{"compound": "Pt5Mg", "space_group": "Cmmm, #65", "system": "interstitial He", "method": "DFT (r2SCAN)", "binding energy of one added He atom [eV]": -3.75, "volume that one added He atom takes up [Å³]": 8.4, "change of the cell's net moment with one He atom added [μB]": 0.00}